DFT results

1. monoclinic SnCuPd4 (0 1 0) [C2/m], thickness t = 12.9 Å: HSE computed band gap 0.00 eV
2. tetragonal CuSr2 (1 0 1) [I4/mcm], thickness t = 12.9 Å: HSE computed band gap 0.00 eV
3. cubic ZnCu2Zr (1 1 0) [Fm-3m], thickness t = 8.7 Å: HSE12s computed band gap 0.00 eV
4. CsZnAs [P-6m2], (11-20) surface, 10.6 Å film: HISS+SOC computed band gap 1.84 eV
5. monoclinic ZnCu2SiSSe3 (0 1 0) [Cm], thickness t = 15.4 Å: HSE computed band gap 2.11 eV
6. hexagonal SrKSb (11-20) [P63/mmc], thickness t = 11.5 Å: HSE computed band gap 0.62 eV
7. Sr2FeAuO6 [R-3], (11-20) surface, 5.6 Å film: GGA-PBEsol (remark: not the ground state; doubtful: the gap is so narrow that the bands may be crossed or inverted) computed band gap 0.11 eV
8. marcasite-type NiSe2 (1 0 0), thickness t = 4.8 Å: r²SCAN computed band gap 0.00 eV
9. W2MoN3 [P-6m2], (11-20) surface, 5.7 Å film: GGA-PBEsol computed band gap 0.00 eV
10. rhombohedral AuNb2C (11-20) [R3m], thickness t = 6.2 Å: HSE computed band gap 0.00 eV
11. monoclinic In2Ni2Ca (0 1 0) [C2/m], thickness t = 7.9 Å: HSE computed band gap 0.00 eV
12. hexagonal AlAgZr (11-20) [P-6m2], thickness t = 4.5 Å: HSE computed band gap 0.00 eV